First-principles data

formula; space group; functional; result
Nb3TeCl7; P-3m1, #164; r2SCAN+rVV10; "mean Bader charge (Nb) 1.56 e; mean Bader charge (Te) -0.37 e; mean Bader charge (Cl) -0.62 e"
C9H8N4; P42/n, #86; r2SCAN+rVV10; "mean Bader charge (C) 0.59 e; mean Bader charge (H) 0.12 e; mean Bader charge (N) -1.56 e"
BiSr2Br; R-3m, #166; r2SCAN+rVV10; "mean Bader charge (Sr) 1.44 e; mean Bader charge (Bi) -1.95 e; mean Bader charge (Br) -0.92 e"
Sc3Ge7; Cmmm; DFT-r2SCAN; "mean Bader charge (Sc) 1.49 e; mean Bader charge (Ge) -0.64 e"
Ga2AuMg6; P-62m, #189; DFT-r2SCAN; "mean Bader charge (Mg) 1.47 e; mean Bader charge (Au) -3.50 e; mean Bader charge (Ga) -2.66 e"
MgLiSbO4; Imma, #74; DFT-r2SCAN; "mean Bader charge (Li) 0.91 e; mean Bader charge (Mg) 1.75 e; mean Bader charge (Sb) 2.98 e; mean Bader charge (O) -1.41 e"
Ir2Mg3Si3; Pnma, #62; DFT-r2SCAN; "mean Bader charge (Mg) 1.61 e; mean Bader charge (Ir) -3.09 e; mean Bader charge (Si) 0.45 e"
LaMn4O10B3; Cm, #8; r2SCAN+U; "mean Bader charge (La) 2.16 e; mean Bader charge (Mn) 1.56 e; mean Bader charge (B) 2.40 e; mean Bader charge (O) -1.56 e"
delta-Al3Ni2; -; DFT-r2SCAN; "mean Bader charge (Ni) -2.67 e; mean Bader charge (Al) 1.78 e"
La3RhSe2; I4/mmm; r2SCAN+rVV10; "mean Bader charge (La) 1.52 e; mean Bader charge (Rh) -1.75 e; mean Bader charge (Se) -1.41 e"
Np2CeK3S6; C2/m, #12; r2SCAN+rVV10; "mean Bader charge (K) 0.80 e; mean Bader charge (Ce) 1.85 e; mean Bader charge (Np) 1.89 e; mean Bader charge (S) -1.34 e"
PdW2Ta3; P4/mmm, #123; DFT-r2SCAN; "mean Bader charge (Ta) 0.87 e; mean Bader charge (W) -0.71 e; mean Bader charge (Pd) -1.17 e"
Ir3Gd2Ge5; Ibam, #72; DFT-r2SCAN; "mean Bader charge (Gd) 1.66 e; mean Bader charge (Ir) -1.20 e; mean Bader charge (Ge) 0.06 e"
NpGe2F8; C2/m; r2SCAN+rVV10; "mean Bader charge (Np) 2.84 e; mean Bader charge (Ge) 1.53 e; mean Bader charge (F) -0.74 e"
MgCo2P2O8F2; P-1, #2; r2SCAN+U; "mean Bader charge (Mg) 1.78 e; mean Bader charge (Co) 1.88 e; mean Bader charge (P) 3.89 e; mean Bader charge (O) -1.47 e; mean Bader charge (F) -0.78 e"
AlMoHf; Amm2, #38; DFT-r2SCAN; "mean Bader charge (Hf) 1.24 e; mean Bader charge (Mo) -1.53 e; mean Bader charge (Al) 0.29 e"